First-principles data

Calculations on rhombohedral As2 In5 N1 P2 (R3m, no. 160) (at a pressure of 3 GPa) with PET-MAD-S 1.6+D3(BJ) (machine-learned potential) yield a lowest optical-branch frequency at the BZ center (negative for an imaginary mode) of 29.49 cm⁻¹.

Calculations on rhombohedral As2 Ga4 In1 Sb3 (R3m, no. 160) (uniaxial strain ∥ [0001]: +1.5%) with PET-OMat-S (machine-learned potential) yield a lowest optical-branch frequency at the BZ center (negative for an imaginary mode) of 32.02 cm⁻¹.

With DFT-PBEsol, we obtain for Si3Ge4 (R-3m) a lowest optical-branch frequency at the BZ center (negative for an imaginary mode) of 43.09 cm⁻¹, a lattice thermal conductivity at room temperature, averaged over x, y and z of 46.45 W m⁻¹ K⁻¹, a κL perpendicular to c at room temperature of 52.59 W m⁻¹ K⁻¹, a phonon thermal conductivity along the c-axis at room temperature of 34.15 W m⁻¹ K⁻¹ and a lattice thermal conductivity (κxx + κyy + κzz)/3 at room temperature with one isotope per element of 53.01 W m⁻¹ K⁻¹.

With DFT-PBEsol, we obtain for Ba2AuAs (Fm-3m) a lowest optical-branch frequency at the BZ center (negative for an imaginary mode) of 56.68 cm⁻¹.

With DFT-PBEsol, we obtain for orthorhombic Ge3 Y1 (Cmcm, no. 63) (under biaxial strain of +0.8% in the (010) plane) a lowest optical-branch frequency at the BZ center (negative for an imaginary mode) of 57.70 cm⁻¹.

With DFT-r2SCAN, we obtain for chalcopyrite CuBSe2 (uniaxial strain ∥ [110]: -3%) a lowest optical-branch frequency at the BZ center (negative for an imaginary mode) of 78.90 cm⁻¹, a mean clamped-ion dielectric constant of 8.928 and an orientationally averaged refractive index in the long-wavelength limit of 2.988.

With DFT-r2SCAN, we obtain for rhombohedral Au1 Ba2 Br1 O2 (R-3m, no. 166) a lowest optical-branch frequency at the BZ center (negative for an imaginary mode) of 42.66 cm⁻¹, a lattice thermal conductivity at room temperature, averaged over x, y and z of 2.946 W m⁻¹ K⁻¹, a κL perpendicular to c at room temperature of 3.166 W m⁻¹ K⁻¹, a phonon thermal conductivity along the c-axis at room temperature of 2.505 W m⁻¹ K⁻¹ and a lattice thermal conductivity (κxx + κyy + κzz)/3 at room temperature with one isotope per element of 2.958 W m⁻¹ K⁻¹.

Calculations on InBiSe2 (R3m) with DFT-PBEsol yield a lowest optical-branch frequency at the BZ center (negative for an imaginary mode) of 51.46 cm⁻¹.

Calculations on BaSrHf3Se8 (Cm) with DFT-r2SCAN yield a lowest optical-branch frequency at the BZ center (negative for an imaginary mode) of 50.09 cm⁻¹.

With DFT (LDA), we obtain for Al2O3 (P63/mmc) a lowest optical-branch frequency at the BZ center (negative for an imaginary mode) of 157.1 cm⁻¹.

Calculations on orthorhombic Al1 Co1 Mo1 Rh5 (Pmmm, no. 47) with DFT-PBEsol yield a lowest optical-branch frequency at the BZ center (negative for an imaginary mode) of 126.1 cm⁻¹.

With HSEsol, we obtain for orthorhombic Mo1 Si2 (Cmcm, no. 63) a lowest optical-branch frequency at the BZ center (negative for an imaginary mode) of 158.7 cm⁻¹.